bare amorphous InGaZnO4 substrate, surface Zn atom (bonded to 3 O, and to Xe of the adsorbate; 1.9 Å below the adsorbate-free surface's top heavy atom) beside reacted XeF2 (split into Xe (on Zn) and 2 × F (on Ga)), adsorption density 0.86 nm⁻²
functional: r2SCAN ΔSCF on r2SCAN+rVV10 geometries
remark: its lab check passed, but had no case like this; one small patch, and a learned potential made the glass; other products may be lower
ΔBE(Zn 2p3/2) vs. the substrate peak: 0.58 eV
ΔBE_initial(Zn 2p3/2) vs. substrate peak: 0.48 eV
final-state contribution to the Zn 2p3/2 core-level shift relative to the substrate peak: 0.10 eV